Calculations on 3C-SiC (F-43m) with Te on 3.12% of the Si sites (1.5×10²¹ cm⁻³) (periodic array of neutral dopants, at the undoped r2SCAN lattice, site symmetry -43m, no spin-orbit coupling) with TASK on r²SCAN geometries (remark: not checked against measurements; another form is close in energy, and other methods may prefer it) yield a number of free electrons per dopant of 2.
Calculations on an O atom (neighbours Ga at 1.86 Å (which has 4 O), In at 2.10 Å (5 O), In at 2.20 Å (6 O); 2.3 Å from the defect) at interstitial H (charge 0; as H on metal; nearest metals In at 2.2 Å, In at 2.6 Å, Ga at 2.6 Å, In at 2.7 Å and In at 3.0 Å) in amorphous InGaZnO_x (In/Ga/Zn molar ratio 4/1/1) with r²SCAN (remark: a learned potential made the glass; the structure isn't a minimum in HSE06; this form is never the stable one in HSE06) yield an isotropic ¹⁷O hyperfine coupling of -22.2 MHz, a principal ¹⁷O hyperfine value (smallest in size) of -9.9 MHz, a principal ¹⁷O hyperfine value (middle in size) of -10.3 MHz and a principal ¹⁷O hyperfine value (largest in size) of -46.4 MHz.
With harmonic transition-state theory on RPBE//rev-vdW-DF2, we obtain for *Mo(OH)Cl4 + *H → *MoCl4 + *H2O on Mo(110) (remark: only an estimate, as no saddle converged) a log10 of the forward rate constant in s⁻¹ (200 °C, per site at unit coverages) of 5.8, a log10 of the forward rate constant in s⁻¹ (300 °C, per site at unit coverages) of 7.3, a log10 of the forward rate constant in s⁻¹ (400 °C, per site at unit coverages) of 8.4 and a log10 of the backward rate constant in s⁻¹ (300 °C, per site at unit coverages) of 8.6.
With r²SCAN, we obtain for Al_Ni-V_Ni pair in Al3Ni5 (Cmmm) (cell chosen so that a < b) (remark: not checked against measurements) a migration volume (along c) of 4.3 Å³, a Vineyard attempt frequency (along c) of 12 THz and a magnitude of the saddle's imaginary frequency (along c) of 4.3 THz.
With rev-vdW-DF2, we obtain for the transition state for S penetration into the Rh(111) surface (S coverage 1.8 atoms/nm², between the most stable subsurface sites at depths of up to 2.15 Å and 2.15–4.3 Å) (remark: the saddle leads to a state with a displaced host atom) a height of S above the clean surface's top atoms of -0.27 Å, a distance from S to the nearest Rh of 2.12 Å and a Bader charge of S of -0.19 e.
Calculations on the aqueous cleavage of the Ga-O bond of [Ga(OH)3-OSi(OH)3]⁻ (a cluster model of a silicate of Ga) by acid hydrolysis with H3O⁺ (hydrolytic pathway, 1 M etchant, 3 added explicit waters) with PBE0-D3(BJ)/SMD//B3LYP-D4 (remark: this method missed its lab check; the metal has fewer neighbors than in many solids, so may react far more easily than its film; the metal may hold too few waters; ωB97M-V's barriers on metals are below measured ones; forms with a further bridge, which can be much lower, were left out) yield a Gibbs energy barrier at 25 °C (largest rise from the reactants or any minimum reached first) of 36.3 kJ/mol and a log10 of the Eyring rate per bond in s⁻¹ (25 °C, 1 mol/L of etchant) of 6.4.
Calculations on an O atom (bonded to 2 In and 1 Ga; 2.52 Å from the defect) at interstitial H (charge -1; as H on metal; nearest metals In at 1.9 Å, In at 2.0 Å, Ga at 2.8 Å, Ga at 3.0 Å and In at 3.1 Å) in amorphous In-Ga-Zn oxide (In:Ga:Zn = 10:1:1) with LAK on r²SCAN geometries (remark: such values missed their lab check; a learned potential made the glass; usually not the lowest form at this charge) yield a quadrupole coupling C_Q of ¹⁷O of 4.67 MHz.
With dielectric-dependent range-separated hybrid r²SCAN, we obtain for Ti_ad on free-standing puckered single-layer SnS (remark: the same atoms are lower as another defect; an unsure charge correction; such values missed their lab check) a transition level above valence band (+2/+1) of 1.47 eV, a transition level below conduction band (+2/+1) of 1.61 eV and a transition level relative to the vacuum level (+2/+1) of -4.20 eV.
Calculations on O-site N in amorphous Ga-Zn mixed oxide ([Ga]:[Zn] = 1:5) (first shell of the O site before the defect is introduced: Ga at 1.84 Å, Zn at 1.96, 2.06 and 2.15 Å) with r²SCAN (remark: a learned potential made the glass; not checked against measurements, and a related check on crystals missed; a single hole may be bound too weakly; one site in one model) yield an effective correlation energy U of 0.25 eV.
Calculations on the reaction SiHCl(g) → SiHCl* (addition to dangling bonds; the Si atom bridges the two sites) at the two atoms of the upper terrace's last dimer (bare Si and bare Si) on clean Si(001)-(2×1) surface with rebonded SB step edges (surface cell area 4.73 nm²) with r²SCAN+rVV10 (remark: the steps were kept buckled, though a level form with spins is lower in some methods) yield a zero-point correction to the reaction energy (from the separated reactants to the product) of 0.11 eV.
With transition-state theory on optB88-vdW//r²SCAN+rVV10 (no better than guessing on published processes), we obtain for the initial uptake of bis(cyclopentadienyl)dihydridomolybdenum with no inhibitor on bare Mo(110) versus amorphous TiO2 with 4.1 OH per nm² (precursor at 10 Pa) (remark: r2SCAN+rVV10 missed its lab check on sticking probabilities; first steps on ideal surfaces, not a film's selectivity; one patch of a glass that a learned potential made; the limits are for a further step that takes 1 s or no time; this approach missed its lab check on selectivity; uptake on Mo(110) may be too high) a lower limit of log10 of the uptake rate on Mo(110) over that on TiO2 (150 °C) of 0.0, a lower limit of log10 of the uptake rate on Mo(110) over that on TiO2 (250 °C) of 0.0, a upper limit of log10 of the uptake rate on Mo(110) over that on TiO2 (150 °C) of 1.4 and a upper limit of log10 of the uptake rate on Mo(110) over that on TiO2 (250 °C) of 1.8.
Calculations on the reaction Al* + 3 HCl(g) + PMe3(g) → Al vacancy holding 3 H + AlCl3(PMe3)(g) at a top Al atom (originally bonded to 3 O) on bare (0001) face of alpha-phase Al2O3 (surface unit cell of 1.37 nm²) with r²SCAN+rVV10 (remark: not checked against measurements) yield an overall reaction energy per atom removed of -3.06 eV.
Calculations on an O atom (bonded to 1 In and 3 Zn at 1.96 to 2.12 Å) in In-Zn-O in the amorphous phase (In:Zn at. ratio 1:3) (non-defective cell, melt-quench realization 4) with r²SCAN (remark: such values missed their lab check; a learned potential made the glass) yield a quadrupole coupling C_Q of ¹⁷O of -2.92 MHz and a field-gradient asymmetry η of 0.39.
With ωB97M-V/SMD//B3LYP-D4, we obtain for the aqueous cleavage of the Si-Si bond of SiH3-SiH3 (a cluster model of silicon) by HF2⁻ (3 further explicit waters, etchant at 1 mol/L, associative path) (remark: this method missed its lab check) an electronic energy of the fourth transition state relative to the separated reactants (2 H transfers) of 38.1 kJ/mol and an electronic energy of the product complex relative to the separated reactants of -132.3 kJ/mol.
With PBE0-D3(BJ)//ωB97X-D3(BJ), we obtain for the gas-phase ion-pair formation e⁻ + Ir(cod) → Ir⁻ + cod⁺ + e⁻ (cod: 1,5-cyclooctadiene) (remark: not checked against measurements) a thermochemical threshold energy at 0 K of 10.23 eV.
With LAK on r²SCAN geometries, we obtain for a Ga atom (neighbours O at 1.80, 1.85, 1.86 and 1.87 Å; nearest metal Zn at 2.98 Å; 2.5 Å from the defect) at interstitial H (charge +1; as a hydroxyl; nearest metals Ga at 2.4 Å, Ga at 2.5 Å, Zn at 2.9 Å, Zn at 3.1 Å and Ga at 3.2 Å) in a-InGaZnO4 (low density, 5.24 g/cc) (remark: such values missed their lab check; a learned potential made the glass; the sign means little, as η is near 1) a quadrupole coupling C_Q of ⁷¹Ga of -11.7 MHz and a field-gradient asymmetry η of 0.96.
Calculations on a Li-for-In substitution in InP (under the most favourable growth conditions for the dopant, Δμ_Li = -1.12 eV and Δμ_In = -0.57 eV relative to the elemental phases) with r²SCAN+rVV10 with HSE06 band edges + a hydrogenic model with r²SCAN's band mass (remark: not checked against measurements) yield a formation energy with Fermi level at valence band top (charge 0) of 2.96 eV and a formation energy with Fermi level at valence band top (charge -1) of 3.00 eV.
With HSE06, we obtain for a Ca-for-In substitution in bixbyite In2O3 (charge 0, spin 1/2, on the In site with 6 O at a mean 2.18 Å, about C1 symmetry, nucleus: Ca with 6 O at 2.27 to 2.42 Å, part of the defect, 2.42 Å from the atom with the most spin) (remark: a lower, rearranged state exists; the isotropic part lacks core polarization) a principal ⁴³Ca hyperfine value (smallest in size) of 1.29 MHz, a principal ⁴³Ca hyperfine value (middle in size) of 2.04 MHz and a principal ⁴³Ca hyperfine value (largest in size) of 2.16 MHz.
Calculations on the reaction MoO2(NH)Cl2* → MoO2Cl2* + NH* on Mo/N-terminated β-Mo2N(001) with rev-vdW-DF2 yield a Mo-N distance in the transition state (breaking bond) of 2.46 Å, a magnitude of the transition state's imaginary frequency (rigid slab) of 243 cm-1, a net Bader charge on the adsorbate in the transition state of -1.96 e and a zero-point correction to the forward barrier of -0.02 eV.
Calculations on the Mo monomer on W(110) with a quarter of the first-layer atoms replaced by Ta with r²SCAN+rVV10 (remark: this method missed its lab check on metal adatoms; the added element's arrangement is assumed) yield an adsorption energy from the free atom (negative if bound) of -5.297 eV.
With HSE06, we obtain for a Mn-for-Hf substitution in m-HfO2 (total spin moment of 3 μB in the 0 charge state and 4 μB in the -1 charge state) (remark: the host also self-traps holes; such values missed their lab check) an emission width at 0 K (hole capture at charge -1) of 0.53 eV.
Calculations on the reaction O-[C3H9Si]* + MoCl5 → O-MoCl4* + [C3H9Si]Cl at a full inhibitor layer of (dimethylamino)trimethylsilane (bound by SiMe3(NMe2) + H* → SiC3H9* + C2H7N; 3.9 per nm²), less one molecule per cell, on amorphous Ta2O5 surface with an OH density of 4.7 nm⁻² (1.27 nm² surface unit cell) with optB88-vdW//r²SCAN+rVV10 (remark: not checked against measurements; one patch of a glass that a learned potential made; the slab has a lower form) yield a transition-state energy (relative to the separated reactants) of 1.73 eV, an activation barrier (from the adsorbed state) of 2.41 eV, a reaction energy (from the separated reactants to the adsorbed products) of 0.09 eV and a reaction energy (from the separated reactants to the separated products) of -0.22 eV.
With rev-vdW-DF2, we obtain for the reaction CH3C(N)CHO* → CH3C(N)CO* + H* on Cu(111) (remark: this method missed its lab check) an activation barrier from the adsorbed reactant of 1.02 eV.
With rev-vdW-DF2, we obtain for the reaction chd* → cyclo[CH2CHCHCHCHCH]* + H* on N/Ti-terminated TiN(100) (chd: 1,3-cyclohexadiene) (remark: this method missed its lab check) an activation barrier from the adsorbed reactant of 1.03 eV and an energy of the transition state relative to the gas-phase reactant of 0.24 eV.